Computed values

In the lab, TaBe2 (Fd-3m) shows a density of 9.79 g/cm³ (powder, pycnometry). Within r²SCAN-L, TaBe2 (Fd-3m) is found to have a density of 9.59 g/cm³ and a states at Fermi level of 0.46 per eV per atom.

TlLuS2 (R-3m) was studied in r²SCAN+rVV10, where its density equals 7.49 g/cm³, its energy above competing phases equals -44 meV/atom and its cohesive energy equals 4.96 eV/atom.

Cs12Rb (Im-3) was studied in DFT (r2SCAN), where its density equals 1.75 g/cm³, its energy above competing phases equals 25 meV/atom, its cohesive energy equals 0.67 eV/atom and its states at Fermi level equals 1.19 per eV per atom.

CaTiAs2 (R-3m) was studied in DFT (r2SCAN), where its density equals 4.67 g/cm³, its energy above competing phases equals -10 meV/atom, its cohesive energy equals 4.31 eV/atom and its states at Fermi level equals 0.20 per eV per atom.

ZnBeGe2N4 (Pc) was studied in r²SCAN+rVV10, where its density equals 5.62 g/cm³, its energy above competing phases equals 21 meV/atom and its cohesive energy equals 4.70 eV/atom.

ScB3O6 (Ibam) was studied in DFT (r2SCAN), where its density equals 3.23 g/cm³, its energy above competing phases equals 67 meV/atom and its cohesive energy equals 6.82 eV/atom.

Within DFT (r2SCAN), ScZrN2 (P4/mmm) is found to have a density of 5.83 g/cm³, an energy above competing phases of -7 meV/atom, a cohesive energy of 6.92 eV/atom and a states at Fermi level of 0.21 per eV per atom.

Within DFT (r2SCAN), V3SiN (Cmcm) is found to have a density of 5.76 g/cm³, an energy above competing phases of 31 meV/atom, a cohesive energy of 5.60 eV/atom and a states at Fermi level of 0.54 per eV per atom.

Cu2GaBS4 (I-4) was studied in r²SCAN+rVV10, where its density equals 4.33 g/cm³, its energy above competing phases equals 9 meV/atom and its cohesive energy equals 4.32 eV/atom.

When LaAl (Cmcm) is measured, the density is 5.145 g/cm³ (X-ray density). Within r²SCAN+rVV10, LaAl (Cmcm) is found to have a density of 5.25 g/cm³, an energy above competing phases of -21 meV/atom, a cohesive energy of 4.45 eV/atom and a states at Fermi level of 0.35 per eV per atom.

Within DFT (r2SCAN), Sc5S7 (C2/m) is found to have a density of 3.22 g/cm³, an energy above competing phases of 51 meV/atom, a cohesive energy of 5.55 eV/atom and a states at Fermi level of 0.17 per eV per atom.

In the lab, Ba3Mn2O8 (R-3m) shows a density of 5.25 g/cm³. Within DFT (r2SCAN), Ba3Mn2O8 (R-3m) is found to have a density of 5.33 g/cm³, an energy above competing phases of -60 meV/atom and a cohesive energy of 5.26 eV/atom.

La2ZnO2 (I4/mmm) was studied in DFT (r2SCAN), where its density equals 5.69 g/cm³, its energy above competing phases equals 92 meV/atom, its cohesive energy equals 5.49 eV/atom and its states at Fermi level equals 0.50 per eV per atom.

ordered Cu3Sn0.5Ge0.5 (Pmm2) was studied in DFT (r2SCAN), where its density equals 8.99 g/cm³, its energy above competing phases equals 35 meV/atom, its cohesive energy equals 3.78 eV/atom and its states at Fermi level equals 0.25 per eV per atom.

Experiment gives MgTiO3 (R-3) a density of 3.895 g/cm³ (geikielite, 299 K, X-ray cell volume). geikielite (MgTiO3) (R-3) was studied in DFT (r2SCAN), where its density equals 3.90 g/cm³, its energy above competing phases equals -20 meV/atom and its cohesive energy equals 6.22 eV/atom.

Within DFT (r2SCAN), Sc3GeAs2 (Immm) is found to have a density of 4.79 g/cm³, an energy above competing phases of 96 meV/atom, a cohesive energy of 4.87 eV/atom and a states at Fermi level of 0.32 per eV per atom.

Pd3PtAl3Si (R3) was studied in DFT (r2SCAN), where its density equals 9.07 g/cm³, its energy above competing phases equals 18 meV/atom, its cohesive energy equals 5.05 eV/atom and its states at Fermi level equals 0.22 per eV per atom.

Within r²SCAN+U+rVV10, BiO2 (C2/c) is found to have a density of 9.54 g/cm³ and an energy above competing phases of -23 meV/atom.

YRh2Si2 (I4/mmm) was studied in DFT (r2SCAN), where its density equals 7.17 g/cm³, its energy above competing phases equals -102 meV/atom, its cohesive energy equals 6.05 eV/atom and its states at Fermi level equals 0.44 per eV per atom.

Sr2La2MgTi3O12 (P1) was studied in DFT (r2SCAN), where its density equals 5.60 g/cm³, its energy above competing phases equals 16 meV/atom and its cohesive energy equals 6.55 eV/atom.

Within DFT (r2SCAN), Ruddlesden-Popper Sr3Cr2O7 is found to have a density of 5.47 g/cm³, an energy above competing phases of 10 meV/atom, a cohesive energy of 5.44 eV/atom and a states at Fermi level of 0.41 per eV per atom.

Within DFT (r2SCAN), FeCo8 (I4/mmm) is found to have a density of 8.94 g/cm³, a cohesive energy of 4.70 eV/atom and a states at Fermi level of 0.71 per eV per atom.

NaSrZrSbO6 (F-43m) was studied in r²SCAN+rVV10, where its density equals 5.35 g/cm³, its energy above competing phases equals 9 meV/atom and its cohesive energy equals 5.64 eV/atom.

Sn3O4 (P21/c) was studied in r²SCAN+rVV10, where its density equals 6.18 g/cm³, its energy above competing phases equals 25 meV/atom and its cohesive energy equals 4.76 eV/atom.

TmAgW2O8 (C2/m) was studied in DFT (r2SCAN), where its density equals 8.63 g/cm³ and its energy above competing phases equals -31 meV/atom.

ordered ZnSnSb0.5P1.5 (C2) was studied in DFT (r2SCAN), where its density equals 4.92 g/cm³, its energy above competing phases equals 34 meV/atom and its cohesive energy equals 2.97 eV/atom.

Within DFT (r2SCAN), CsGaS3 (P21/c) is found to have a density of 3.32 g/cm³, an energy above competing phases of 7 meV/atom and a cohesive energy of 3.48 eV/atom.

SrGaH5 (Pnma) was studied in DFT (r2SCAN), where its density equals 3.06 g/cm³, its energy above competing phases equals 24 meV/atom and its cohesive energy equals 2.63 eV/atom.

Ba3B2N4 (P212121) was studied in DFT (r2SCAN), where its density equals 4.66 g/cm³, its energy above competing phases equals -135 meV/atom and its cohesive energy equals 5.41 eV/atom.

Within DFT (r2SCAN), HfMnGe (P-62m) is found to have a density of 10.23 g/cm³, an energy above competing phases of -129 meV/atom, a cohesive energy of 5.12 eV/atom and a states at Fermi level of 0.39 per eV per atom.

Measurements on MgIn2S4 (spinel, Fd-3m) find a density of 4.132 g/cm³ (X-ray density). Within DFT (r2SCAN), MgIn2S4 (Imma) is found to have a density of 4.07 g/cm³, an energy above competing phases of -7 meV/atom and a cohesive energy of 3.66 eV/atom.

AlSiCN (Pmn21) was studied in DFT (r2SCAN), where its density equals 3.24 g/cm³, its energy above competing phases equals 54 meV/atom and its cohesive energy equals 6.08 eV/atom.